Q: What does r2SCAN+U give for CoSO4 in I-4?
A: The net spin moment is 0.00 μ_B/atom.

Task: estimate the r2SCAN+U result for Ba4MnO5 in P-1.
Answer: heat of formation -2.65 eV per atom

Q: What does r2SCAN meta-GGA give for aluminium oxyfluoride in No. 160?
A: The heat of formation is -3.46 eV per atom.

Task: estimate the DFT (PBE) result for TmPtIn intermetallic in No. 189 (remark: 4f moments left out).
Answer: net spin moment 0.00 μ_B/atom